When Ru5Co (P-6m2) is calculated with DFT (LDA), the magnetic moment is 0.15 μB per atom.

When Ga4In4S3Se5 (P3m1) is calculated with PBE+D3(BJ), the formation energy is -0.53 eV per atom.